{"formula": "CdPO3", "sg": "R3", "case": "+2.4% uniaxial strain along [0001], other dimensions held", "xc": "PBE", "remark": "doubtful", "average electron effective mass [m₀]": 1.56}
{"formula": "MoCrO6", "sg": "Amm2", "case": "+2.4% biaxial strain in the (001) plane", "xc": "PBEsol", "remark": "doubtful", "average electron effective mass [m₀]": 1.14}
{"formula": "monoclinic yttrium niobate", "case": "uniaxial [001] strain of +0.75%", "xc": "vdW-DF", "remark": "doubtful: this method may have relaxed the cell to another structure than the given one", "average electron effective mass [m₀]": 2.70}
{"formula": "Ge1 O8 Zr3", "sg": "C222, no. 21", "xc": "r2SCAN", "average electron effective mass [m₀]": 1.97}
{"formula": "Se4 Si1 Sn1", "sg": "P2, no. 3", "xc": "PBE+D3", "remark": "doubtful", "average electron effective mass [m₀]": 1.04}
{"formula": "O5 Ta1 V1", "sg": "Pm, no. 6", "xc": "BLYP", "remark": "doubtful", "average electron effective mass [m₀]": 0.81}
{"formula": "Al3PAs2", "sg": "I-4m2", "xc": "RPBE", "remark": "doubtful", "average electron effective mass [m₀]": 0.34}
{"formula": "InAl3P2As2", "sg": "Pmm2", "case": "+0.8% uniaxial strain along [100]", "xc": "GLLB-SC", "average electron effective mass [m₀]": 0.31}
{"formula": "In1 Sb1 Se1 Te2", "case": "two-dimensional (2D) nanosheet, biaxial in-plane strain ε = +3%", "xc": "PBE", "average electron effective mass [m₀]": 0.32}
{"formula": "InGa3P2As2", "sg": "Pmm2", "case": "+0.5% biaxial strain in the (001) plane", "xc": "PBEsol", "average electron effective mass [m₀]": 0.05}
{"formula": "O6 Pb2 Sn1 Zr1", "sg": "Pmm2, no. 25", "case": "uniaxial [100] strain of -1.5%", "xc": "r2SCAN", "average electron effective mass [m₀]": 0.36}
{"formula": "GaBO2S", "sg": "Ima2", "case": "+1.2% shear strain between [010] and [001]", "xc": "PBEsol", "average electron effective mass [m₀]": 0.36}